DFT results

GGA-PBEsol gives Nb3WC4 [Pmmn] an energy of formation of -0.5 eV per atom.
r²SCAN gives MgCr2S4 [Fd-3m] a largest atomic moment of 2.80 μB, a magnetisation of 0.53 T and a lead of parallel spins over the best other order of 9 meV per magnetic atom.
r2SCAN+rVV10 predicts that the (0001) Sc2Te3 surface [R-3c] has a surface energy of 0.2 J/m².
r²SCAN gives TiNb3Fe4Al16 [P4/mmm] a bulk modulus of 131 GPa.
r²SCAN predicts that LiCuMg3Se4 [P-43m] (no spin) has a density of 3.58 g/cm³ and a cohesive energy of 3.51 eV/atom.
r²SCAN predicts that the (111) CaZnZrS4 surface [P4122] (remark: perhaps lowered by a distortion) has a surface energy of 0.6 J/m².
r²SCAN gives Si3N4 [R-3] a density of 3.22 g/cm³ and a cohesive energy of 5.98 eV/atom. As measured, Si3N4 (P63/m) has a density of 3.2 g/cm³ (ceramic, hot-pressed, >95% Si3N4). As measured, Si3N4 (α, P31c) has a cohesive energy of 3993.2 kJ/mol.
r2SCAN+U gives BaYNiO4 [Pmmm] a density of 6.28 g/cm³, an energy above competing phases of 58 meV/atom and a states at Fermi level of 0.14 per eV per atom.
PBEsol+DMFT at 600 K with a fixed double counting predicts that Ti2Cr2AlC3 [P63/mmc] (double counting: fixed, bands: pbesol, kelvin: 600) has a magnetic ions' share of the states at the poorer edge of the gap by DMFT, taken as 0 if there is no gap or a wide band sets it of 0.00 %.
r2SCAN+DMFT at 600 K with a fixed double counting predicts that Co7Ge [Cmcm] (double counting: fixed, bands: r2scan, kelvin: 600) has a magnetic ions' share of the states at the poorer edge of the gap by DMFT, taken as 0 if there is no gap or a wide band sets it of 0.00 %.
r2SCAN+U+rVV10 gives W2MoO7 [P1] an energy of formation of -2.1 eV per atom.
r²SCAN predicts that LuVN2 [R-3m] has a largest atomic moment of 1.30 μB, a magnetisation of 0.00 T, a size of the spin polarisation at Fermi level of 0.00 % and a lead of parallel spins over the best other order of -92 meV per magnetic atom.